First-principles data

compound & space group & theory & result \\
\hline
Y$_{6}$Ag$_{5}$Ge (yttrium silver germanide) & Cmmm & r2SCAN & imaginary part of the dielectric constant due to interband transitions at 0.5 eV 86; imaginary part of the dielectric constant due to interband transitions at 0.75 eV 41; imaginary part of the dielectric constant due to interband transitions at 1 eV 24; imaginary part of the dielectric constant due to interband transitions at 1.25 eV 18; imaginary part of the dielectric constant due to interband transitions at 1.5 eV 15; imaginary part of the dielectric constant due to interband transitions at 2 eV 11 \\
intermetallic Rh$_{12}$IrPt$_{3}$ & P4/mmm & r2SCAN & imaginary part of the dielectric constant due to interband transitions at 3 eV 15; imaginary part of the dielectric constant due to interband transitions at 5 eV 3.8 \\
intermetallic SrRhCu$_{2}$ & R3m & r2SCAN & imaginary part of the dielectric constant due to interband transitions at 0.5 eV 19; imaginary part of the dielectric constant due to interband transitions at 0.75 eV 21; imaginary part of the dielectric constant due to interband transitions at 1 eV 18; imaginary part of the dielectric constant due to interband transitions at 1.25 eV 17; imaginary part of the dielectric constant due to interband transitions at 1.5 eV 16; imaginary part of the dielectric constant due to interband transitions at 2 eV 15 \\
intermetallic Ca$_{2}$Mg$_{3}$Ni$_{2}$ & C2/m & r2SCAN & imaginary part of the dielectric constant due to interband transitions at 3 eV 6.9; imaginary part of the dielectric constant due to interband transitions at 5 eV 2.5 \\
LaMgSb$_{2}$ (lanthanum magnesium antimonide) & P4/nmm & r2SCAN+rVV10 & imaginary part of the dielectric constant due to interband transitions at 3 eV 16; imaginary part of the dielectric constant due to interband transitions at 5 eV 9.6 \\
Mg3ZnIn2 & Ibam & r2SCAN & imaginary part of the dielectric constant due to interband transitions at 0.5 eV 51; imaginary part of the dielectric constant due to interband transitions at 0.75 eV 43; imaginary part of the dielectric constant due to interband transitions at 1 eV 34; imaginary part of the dielectric constant due to interband transitions at 1.25 eV 21; imaginary part of the dielectric constant due to interband transitions at 1.5 eV 44; imaginary part of the dielectric constant due to interband transitions at 2 eV 40 \\
CeU$_{2}$O$_{6}$ (cerium uranium oxide) & Immm & r2SCAN+U & imaginary part of the dielectric constant due to interband transitions at 0.5 eV 7.7; imaginary part of the dielectric constant due to interband transitions at 0.75 eV 1.3; imaginary part of the dielectric constant due to interband transitions at 1 eV 0.93; imaginary part of the dielectric constant due to interband transitions at 1.25 eV 2.0; imaginary part of the dielectric constant due to interband transitions at 1.5 eV 1.5; imaginary part of the dielectric constant due to interband transitions at 2 eV 0.88 \\
HfCuGe & I4/mmm & r2SCAN & imaginary part of the dielectric constant due to interband transitions at 3 eV 13; imaginary part of the dielectric constant due to interband transitions at 5 eV 9.6 \\
MnRhAl2 & P4/mmm & r2SCAN & imaginary part of the dielectric constant due to interband transitions at 0.5 eV 57; imaginary part of the dielectric constant due to interband transitions at 0.75 eV 50; imaginary part of the dielectric constant due to interband transitions at 1 eV 48; imaginary part of the dielectric constant due to interband transitions at 1.25 eV 31; imaginary part of the dielectric constant due to interband transitions at 1.5 eV 22; imaginary part of the dielectric constant due to interband transitions at 2 eV 19 \\
intermetallic Mg$_{2}$Pd$_{9}$Au & P4/mmm & r2SCAN & imaginary part of the dielectric constant due to interband transitions at 3 eV 9.6; imaginary part of the dielectric constant due to interband transitions at 5 eV 4.6 \\
La3Pd4Zn7 & C2/m & r2SCAN & imaginary part of the dielectric constant due to interband transitions at 3 eV 9.8; imaginary part of the dielectric constant due to interband transitions at 5 eV 6.2 \\
Y3Cu2Ag3 & P-62m & r2SCAN & imaginary part of the dielectric constant due to interband transitions at 3 eV 7.8; imaginary part of the dielectric constant due to interband transitions at 5 eV 5.1 \\
intermetallic V$_{4}$Cr$_{3}$Al & P4/mmm & r2SCAN & imaginary part of the dielectric constant due to interband transitions at 3 eV 31; imaginary part of the dielectric constant due to interband transitions at 5 eV 8.1 \\
Zr$_{2}$BiS (zirconium bismuth sulfide) & R3m & r2SCAN & imaginary part of the dielectric constant due to interband transitions at 3 eV 15; imaginary part of the dielectric constant due to interband transitions at 5 eV 7.5 \\
intermetallic Ba$_{2}$SrMg$_{9}$ & R$\bar{3}$m & r2SCAN & imaginary part of the dielectric constant due to interband transitions at 0.5 eV 116; imaginary part of the dielectric constant due to interband transitions at 0.75 eV 60; imaginary part of the dielectric constant due to interband transitions at 1 eV 32; imaginary part of the dielectric constant due to interband transitions at 1.25 eV 18; imaginary part of the dielectric constant due to interband transitions at 1.5 eV 13; imaginary part of the dielectric constant due to interband transitions at 2 eV 12 \\
intermetallic Nb$_{2}$Ga$_{3}$ & Fdd2 & r2SCAN & imaginary part of the dielectric constant due to interband transitions at 0.5 eV 59; imaginary part of the dielectric constant due to interband transitions at 0.75 eV 41; imaginary part of the dielectric constant due to interband transitions at 1 eV 31; imaginary part of the dielectric constant due to interband transitions at 1.25 eV 24; imaginary part of the dielectric constant due to interband transitions at 1.5 eV 22; imaginary part of the dielectric constant due to interband transitions at 2 eV 19 \\
SrRu$_{2}$B$_{2}$ (strontium ruthenium boride) & I4/mmm & r2SCAN & imaginary part of the dielectric constant due to interband transitions at 0.5 eV 28; imaginary part of the dielectric constant due to interband transitions at 0.75 eV 13; imaginary part of the dielectric constant due to interband transitions at 1 eV 8.5; imaginary part of the dielectric constant due to interband transitions at 1.25 eV 6.5; imaginary part of the dielectric constant due to interband transitions at 1.5 eV 7.9; imaginary part of the dielectric constant due to interband transitions at 2 eV 8.2 \\
intermetallic Ba$_{2}$MgAu$_{4}$In$_{3}$ & P$\bar{4}$m2 & r2SCAN & imaginary part of the dielectric constant due to interband transitions at 3 eV 6.0; imaginary part of the dielectric constant due to interband transitions at 5 eV 6.0 \\
intermetallic La$_{2}$Cu$_{5}$Ga$_{3}$ & Ibam & r2SCAN & imaginary part of the dielectric constant due to interband transitions at 0.5 eV 112; imaginary part of the dielectric constant due to interband transitions at 0.75 eV 58; imaginary part of the dielectric constant due to interband transitions at 1 eV 39; imaginary part of the dielectric constant due to interband transitions at 1.25 eV 28; imaginary part of the dielectric constant due to interband transitions at 1.5 eV 18; imaginary part of the dielectric constant due to interband transitions at 2 eV 12 \\
MgPd$_{4}$P$_{2}$ (magnesium palladium phosphide) & Cmmm & r2SCAN & imaginary part of the dielectric constant due to interband transitions at 0.5 eV 39; imaginary part of the dielectric constant due to interband transitions at 0.75 eV 37; imaginary part of the dielectric constant due to interband transitions at 1 eV 42; imaginary part of the dielectric constant due to interband transitions at 1.25 eV 37; imaginary part of the dielectric constant due to interband transitions at 1.5 eV 24; imaginary part of the dielectric constant due to interband transitions at 2 eV 13 \\
Sc2HfZn3 & P4/mmm & r2SCAN & imaginary part of the dielectric constant due to interband transitions at 3 eV 13; imaginary part of the dielectric constant due to interband transitions at 5 eV 6.3 \\
intermetallic Ca$_{3}$Pt$_{8}$Ga & R3m & r2SCAN & imaginary part of the dielectric constant due to interband transitions at 3 eV 14; imaginary part of the dielectric constant due to interband transitions at 5 eV 6.6 \\
TiTa$_{2}$Ru$_{5}$B$_{2}$ (titanium tantalum ruthenium boride) & P4/mbm & r2SCAN & imaginary part of the dielectric constant due to interband transitions at 3 eV 31; imaginary part of the dielectric constant due to interband transitions at 5 eV 16 \\
intermetallic Sr$_{2}$Au$_{4}$Zn$_{3}$In & P$\bar{4}$m2 & r2SCAN & imaginary part of the dielectric constant due to interband transitions at 0.5 eV 82; imaginary part of the dielectric constant due to interband transitions at 0.75 eV 64; imaginary part of the dielectric constant due to interband transitions at 1 eV 37; imaginary part of the dielectric constant due to interband transitions at 1.25 eV 32; imaginary part of the dielectric constant due to interband transitions at 1.5 eV 26; imaginary part of the dielectric constant due to interband transitions at 2 eV 14 \\